formula & symmetry & system & method & remark & result \\
\hline
sodium chromate & I$\bar{4}$2m & - & HSE12s & - & electron effective mass 2.95 electron masses \\
stannite copper manganese tin selenide & I$\bar{4}$2m & Sb-for-Sn substitution (Sb$_{Sn}$), 1 in 4 & r2SCAN+rVV10 & doubtful: it includes the strain energy of another functional's geometry & substitution energy 1.14 eV \\
Mn$_{3}$RhTe$_{8}$ & R$\bar{3}$m & two-dimensional structure, 1 layer & HSE & doubtful & spin polarisation near the Fermi level 50.77 % \\
GaB$_{2}$As$_{2}$Sb(100) surface & Imm2 & 7.1 Å film & LDA & - & electron affinity 4.67 eV \\
V$_{2}$HfSrO$_{8}$ & C2/m & S-for-O substitution (S$_{O}$) (site 2 of 3), 1 in 32 & HSE12 & - & theoretical widest gap near the Fermi level 4.297 eV; theoretical gap between filled and empty levels 4.297 eV \\
Ag$_{6}$RbCsSe$_{4}$ & Cm & - & PET-OMat-S (machine-learned potential) & - & bulk modulus 26 GPa \\
AlPt$_{2}$ScCa(100) surface & I$\bar{4}$m2 & 8.3 Å film & rev-vdW-DF2 & doubtful: it includes the strain energy of another functional's geometry & surface energy 1.31 J/m² \\
In$_{6}$P$_{5}$As & C2 & - & r²SCAN & - & lattice constant a 13.28 Å; lattice constant b 5.936 Å; lattice constant c 8.404 Å \\